DFT results

BaSrTi2O6 (space group Fm-3m), -1% uniaxial strain along [001]
functional: rigid-ion Morse (force field)
strain energy per atom: 0.602 meV/atom
σ (uniaxial, tension positive): -1.562 GPa

Mn3Fe4Co (space group C2/m), +2% uniaxial strain along [100], other dimensions held
functional: MEAM (force field)
strain energy per atom: 4.232 meV/atom
σ (uniaxial, tension positive): 5.603 GPa